DFT results

We ran r2SCAN+rVV10 on hexafluoroacetylacetone (enol) adsorbed on Si0.5Ge0.5(100)-(2×1), with one Cl on each dimer atom (coverage 0.82 per nm², intact) (remark: one random arrangement of the alloy) and found that its net Bader charge of the adsorbate is -0.01 e and its ΔE_vac on adsorption is -0.09 eV.
When the reaction Zr(tfac)2* + Htfac(g) → Zr(tfac)3* + H* (on O) (tfac = trifluoroacetylacetonate) at a top Zr atom (originally bonded to 6 O) on pristine monoclinic ZrO₂(1̄11) (1.33 nm² cell) is calculated with ωB97M-V//r2SCAN+rVV10 (remark: not checked against measurements; a state may be metastable; crowded by its periodic images; the last uptake includes an O atom's return to its site), the ligand-uptake reaction energy is -0.42 eV.
We ran rev-vdW-DF2 on the band of the rock of CH3 bonded to N (the highest in wavenumber of 3 such; one mode per cell) at the reacting site before the step NMe2* + H* → HNMe2 (earlier: HNMe2 dissociates at a bond to H) on uncovered (0001) face of ruthenium (1.0 nm² cell) (remark: such values missed their lab check in r2SCAN+rVV10) and found that its band position (harmonic approximation) is 1168 1/cm.
When gaseous AlCl(NCO) (name: chloro(isocyanato)aluminium) is calculated with binary-encounter-Bethe (BEB) theory on Hartree-Fock orbitals with an ωB97M-V threshold (remark: not checked against measurements), the Maxwellian-averaged ionization rate coefficient at an electron temperature of 2 eV is 2.9e-16 m³/s, the Maxwellian-averaged ionization rate coefficient at an electron temperature of 3 eV is 2.1e-15 m³/s, the Maxwellian-averaged ionization rate coefficient at an electron temperature of 5 eV is 1.3e-14 m³/s and the Maxwellian-averaged ionization rate coefficient at an electron temperature of 10 eV is 6.6e-14 m³/s.
We ran DD-PBE0 + transition-state theory with r2SCAN prefactors on V_O in a-Ga-Zn-O (Ga:Zn = 1:1) (162-atom sample no. 8) (remark: a learned potential made the glass; not checked against measurements) and found that its Ea from an Arrhenius fit of the defect diffusivity over 100–400 °C, charge state +2 is 2.33 eV and its log10 of the diffusion pre-exponential factor D0 in cm²/s, charge state +2, 100 to 400 °C is 0.3.
We ran r2SCAN+rVV10 on the reaction O(surface) + Cl2(g) → 2 Cl(surface) + 1/2 O2(g) on Cl-substituted a-HfO₂ (initially bare, 2.5 O nm⁻² replaced, 2 Cl for each) (1.20 nm² cell) (remark: not checked against measurements; a rebuilt layer, which a real surface needn't reach; one patch of a glass that a learned potential made) and found that its mean differential reaction energy over the range from zero to this coverage is -1.50 eV.
We ran DD-PBE0 on HSE06 geometries on B on Si's site next to Mg on Si's site in alpha-quartz SiO2 (P3221) (charge 0, spin 1/2, about C1 symmetry, nucleus: Si with 4 O at 1.57 to 1.66 Å, 4.27 Å from the atom with the most spin) and found that its Voronoi spin population of the atom is 0.000 electrons.
When the reaction N-H* + Ru(PhEt)(Et-chd) → N-Ru(Et-chd)(PhEt·H)* (Ru(PhEt)(Et-chd) = (1-ethyl-1,4-cyclohexadiene)(ethylbenzene)ruthenium) at a full inhibitor layer of acetic acid (bound by AcOH + NH2* → C2H3O2* + NH3; 4.3 per nm²), less one molecule per cell, on non-crystalline Si₃N₄ with 4.3 surface NH₂ and 4.3 surface NH per square nanometer (1.16 nm² cell, gas at 10 Pa) is calculated with transition-state theory on optB88-vdW//r2SCAN+rVV10 (remark: not checked against measurements; a spectator ligand has slipped on or left its metal; an unconfirmed saddle; crowded by its periodic images; its edge-sharing tetrahedra may be unusually reactive; one patch of a glass that a learned potential made; the product can fall back, so it assumes a further step that takes 1 s; the slab has a lower form; with estimated vibrations), the log10 of the site-normalized net reaction rate in s⁻¹ at 150 °C, with competing channels neglected is -22.7, the log10 of the site-normalized net reaction rate in s⁻¹ at 250 °C, with competing channels neglected is -21.3 and the log10 of the site-normalized net reaction rate in s⁻¹ at 350 °C, with competing channels neglected is -20.4.
When the band of the Al-N stretch of NH2 bonded to Al and Hf (one mode per cell) at the reacting site after the step N-H* + HfCl4 → N-HfCl3* + HCl on AlN(101̄0) passivated with one NH₂ group on every outermost Al and one H atom on every outermost N (0.9 nm² cell) is calculated with HSE06-D3(BJ) (remark: the product may have lower forms; less sure, as it couples to atoms that were held), the band position (harmonic approximation) is 636 1/cm.
When cluster of 6 Ru atoms on Pt(111) (lowest form found, unreacted with the surface) is calculated with RPBE (remark: the same calculation in r2SCAN+rVV10 missed its lab check), the binding energy per atom relative to isolated adatoms (positive = bound) is 0.69 eV, the dissociation energy for loss of one atom as an isolated adatom is 1.01 eV, the E_form per atom (vs. bulk metal) is 1.22 eV, the average binding energy per atom of the supported cluster, free-atom reference (positive = bound) is 4.75 eV, the dissociation energy into adsorbed 4-atom and 2-atom clusters is 1.29 eV and the dissociation energy into adsorbed 3-atom and 3-atom clusters is 1.54 eV.
We ran CCSD(T)//PBE0-D3(BJ) on the gas-phase reaction Zn(C2H5)(acac) → ZnH(acac) + C2H4 (acac: acetylacetonate) (remark: the same calculation in ωB97M-V missed its lab check on main-group barriers) and found that its enthalpy barrier at 298 K for one step is 195.9 kJ mol⁻¹.
We ran r2SCAN-D4//ωB97X-D3(BJ) on the gas-phase dissociative electron attachment e⁻ + TiCp2 → TiCp⁻ + Cp (remark: not checked against measurements; a ground state's spin is unsure; an electronic state is unsure) and found that its thermochemical threshold at 0 K is 4.30 eV.
When the gas-phase reaction Al(N(CH3)2)2(dmap) → Al(CH3NCH2CH(CH3)O)(N(CH3)2)2 + CH3 (dmap: 1-dimethylamino-2-propoxide) is calculated with ωB97M-V//PBE0-D3(BJ) (remark: not checked against measurements), the heat of reaction, ΔH, at 298 K is 329.1 kJ mol⁻¹.
When an O vacancy near the interface of amorphous HfO2 on monolayer MoS2 (5.2 Å into the amorphous HfO2 from interface 1, at a site bonded to 4 Hf) is calculated with r2SCAN+rVV10 (remark: one site in one model; one charge is only metastable; the same calculation in HSE06 missed its lab check), the E(+1/0) − Ev, 1L-MoS₂ is 2.24 eV.
We ran rev-vdW-DF2 on the reaction Rh(acac)(CO)2(g) → Rh(s) + 3/2 C2H2(g) + 4 CO(g) + 2 H2(g) (acac: acetylacetonate) (remark: this method missed its lab check, putting depositions too far uphill) and found that its ΔEel for the reaction is 8.03 eV, its Gibbs free energy change at 200 °C for gaseous reactants and products each at 1 bar is 2.73 eV, its Gibbs free energy change at 300 °C for gaseous reactants and products each at 1 bar is 1.80 eV and its Gibbs free energy change at 400 °C for gaseous reactants and products each at 1 bar is 0.86 eV.
We ran transition-state theory on ωB97M(2)//PBE0-D3(BJ) on the gas-phase reaction CrO2(NMe2)2 → CrO2H(NMe2) + MeN=CH2 (remark: not checked against measurements) and found that its log10 k∞ (s⁻¹) at 200 °C is -10.1, its log10 k∞ (s⁻¹) at 300 °C is -6.0 and its log10 k∞ (s⁻¹) at 400 °C is -3.1.